First-principles data

Within DD-PBE0, substitutional Cl on the O site in amorphous Ga-Zn-O (Ga:Zn = 2:1) (site: O, original bonds: O–Ga 1.82 Å, O–Ga 1.84 Å, O–Zn 1.95 Å) (remark: a learned potential made the glass; not checked against measurements; one site in one model) is found to have an energy of the oxygen vacancy filling reaction with half a molecule of Cl2 (defect charge 0 unfilled and +1 filled, Fermi level at the conduction band minimum, negative if favoured) of -0.76 eV and an energy of the oxygen vacancy filling reaction with half a molecule of Cl2 (defect charge +2 unfilled and +1 filled, Fermi level at the conduction band minimum, negative if favoured) of -2.93 eV.